Simulation summary

formula  system  theory  remark  result
porous OSG (SiCOH) with CH3/Si = 2/3 (Si27C18O45H54 cell)  reaction Si-CH3 + NH3 → Si-NH2 + CH4 of one molecule with one Si-CH3 bond, transition structure for one typical scissile bond (originally 1.84 Å), attack at Si bearing 3 O and 1 C, leaving-group C attached to 3 H and 1 Si at 111°, 111° and 112° to the intact bond  r2SCAN+rVV10  the glass is a bond-switching model  imaginary vibrational frequency with the remaining glass atoms frozen 1199 cm⁻¹; distance of the departing carbon atom from the attacked silicon atom 2.37 Å; separation between the Si under attack and the incoming molecule's N 1.86 Å; separation between the incoming molecule's N and the transferred H 1.18 Å; distance of the transferred hydrogen atom from the leaving carbon atom 1.52 Å
hydrogenated amorphous silicon carbonitride (a-SiCN:H, 39 at.% H, Si36N22C28H54 cell)  reaction Si-N + H2 → Si-H + H-N of one molecule with one Si-N bond, at one 1.73 Å bond picked as typical, with the attacked Si bonded to 2 N and 2 C, and the leaving N to 1 H and 2 Si at angles of 121° and 123° to the bond, at the transition state  r2SCAN+rVV10  the glass is a bond-switching model  imaginary vibrational frequency with the remaining glass atoms frozen 1039 cm⁻¹; distance of the departing nitrogen atom from the attacked silicon atom 1.88 Å; distance between the attacked Si and the attacking H of the molecule 1.82 Å; distance between the molecule's attacking and transferred hydrogen atoms 1.22 Å; distance of the transferred hydrogen atom from the leaving nitrogen atom 1.16 Å